First-principles data

Calculations on GaN (space group P6_3mc) doped with 6.1×10²⁰ cm⁻³ of Ge replacing 1.39% of the Ga atoms (neutral dopants arranged periodically, fixed undoped r2SCAN cell, without spin-orbit interaction) with TASK on r2SCAN geometries (remark: not checked against measurements) yield a free electrons per dopant of 1.
With r2SCAN, we obtain for a Zn atom (with a share of the trapped electrons; neighbours O at 1.99, 1.99 and 2.19 Å; nearest metal In at 2.55 Å; 1.61 Å from the defect) at an O vacancy holding one H (charge -1; as H on metal; the missing O was bonded to 3 In and 1 Zn; nearest metals Zn at 1.6 Å, In at 1.9 Å, In at 2.4 Å, In at 2.4 Å and Ga at 3.5 Å) in InGaZnO4 with an amorphous structure (remark: a learned potential made the glass; metals trap two of the electrons, and in HSE06 such forms are almost never as stable as charge +1) an increase in s-electron count within the atomic sphere relative to the same atom without the defect of 0.08.
Calculations on oxygen vacancy with incorporated hydrogen near the interface of amorphous SiO2 on amorphous InGaZnO4, model 2 (0.5 Å from interface 2 on the amorphous SiO2 side) with HSE06 (remark: one site in one model; includes a wider rearrangement of the stack; the passivant doesn't stay bonded at the defect; its depth differs with its charge; not checked against measurements) yield a binding energy versus interstitial H 5.0 Å into amorphous SiO2, positive if bound, p-type limit with E_F at the a-InGaZnO4 VBM of 0.81 eV.
With rev-vdW-DF2, we obtain for the reaction HI* + F* → HF* + I* on Rh(111) (remark: this method missed its lab check; no saddle, as the path falls straight to the products; the top lies below the separated reactants or products) an energy of the highest point on the proposed path relative to the reactants adsorbed separately of -0.09 eV.
With harmonic transition-state theory on optB88-vdW//rev-vdW-DF2, we obtain for Ti(CH3)(NH3)Cl3* dissociation into Ti(NH3)Cl3* and CH3* on the N/Ti-terminated TiN(100) surface (remark: the same calculation in rev-vdW-DF2 missed its lab check on barriers) a log10 k_f(200 °C) in s⁻¹ of -0.6, a log10 k_f(300 °C) in s⁻¹ of 1.8, a log10 k_f(400 °C) in s⁻¹ of 3.5 and a log₁₀(k_−1/s⁻¹), reverse step, per site with θ = 1 for each reacting adsorbate, T = 300 °C of 6.4.
With PBE0-D3(BJ)/SMD//B3LYP-D4, we obtain for the aqueous cleavage of the Ga-O bond of GaF2(H2O)-OGa(OH)2(H2O) (a cluster model of Ga2O3) by OH⁻ (3 further explicit waters, etchant at 1 mol/L, hydrolysis) (remark: this method missed its lab check; the change with temperature is unreliable; the metal has fewer neighbors than in many solids, so may react far more easily than its film; the metal may hold too few waters; ωB97M-V's barriers on metals are below measured ones; forms with a further bridge, which can be much lower, were left out) a decadic logarithm of the Eyring–Polanyi rate per bond in s⁻¹ at 80 °C with etchant at 1 mol dm⁻³ of 9.0.
With ωB97M-V//ωB97X-D3(BJ), we obtain for the gas-phase dissociation RhO3⁺ → RhO2 + O⁺ (remark: not checked against measurements; unsure, as CCSD(T) disagrees; the double hybrid and the other functionals disagree; a ground state's spin is unsure; spin-contaminated) a ΔE_diss(0 K) of 5.28 eV.
Calculations on the point defect Y_Si in zinc-blende Si0.5Ge0.5 (ordered-alloy cell, N↑ − N↓ equivalent to 1 μB with defect charge 0 and 0 μB with defect charge -1) with DD-r2SCAN (remark: such values missed their lab check) yield a PL band width W(0 K) for electron capture by the 0 state of 0.04 eV and a PL FWHM (0 K, hole capture, initial charge -1) of 0.10 eV.